First-principles data

With PBEsol+SOC, we obtain for ZrCo7 [P-6m2] a net magnetization of 1.0 μB/atom. With HSE06, we obtain for NiCsF3 [Pm-3m] (remark: not the ground state) a net magnetization of 0.4 μB/atom. As measured, NiCsF3 (phase not stated) has a saturation moment per atom of 0.12 μB (4.2 K, not the form ordering near 2.7 K). Calculations on BiVO3 [Pm-3m] with PBEsol (remark: not the ground state) yield a net magnetization of 0.3 μB/atom. Calculations on Ta2Re2STe7 [P3m1] with HSE06 yield a net magnetization of 0.3 μB/atom. With r2SCAN+rVV10, we obtain for ordered Mn3Si0.5Ge0.5C [I-42m] a net magnetization of 1.5 μB/atom. With r²SCAN, we obtain for Al6AgNi2Co6 [Fmmm] a net magnetization of 0.6 μB/atom. Calculations on Y3Cr5O12 [Ia-3d] with LDA yield a net magnetization of 0.8 μB/atom. Calculations on FeAlO3 [R-3c] with rSCAN yield a net magnetization of 1.0 μB/atom. Experimentally, FeAlO3 (orthorhombic, Pna21) has a saturation moment per atom of 0.08 μB (powder, approximate, spontaneous magnetization per Fe). With WC, we obtain for NiK3O2 [P4_2/mnm] a net magnetization of 0.2 μB/atom. With OFR2, we obtain for Al4Ru5Mn [P4/mmm] a net magnetization of 0.2 μB/atom. With LDA, we obtain for MoTiS2Te2 [P-6m2] (remark: doubtful: the smearing may have much effect on the result) a net magnetization of 0.0 μB/atom. With HSE12s, we obtain for Mn2N [Pbcn] (FM ordering) a net magnetization of 2.3 μB/atom.